Calculated properties

Al1 K1 S2 (I-4m2)
functional: GGA-PBE
atomic volume: 23.2 A^3/atom

Ba3 Ge1 O9 Si2 (P1)
functional: r²SCAN
atomic volume: 17.4 A^3/atom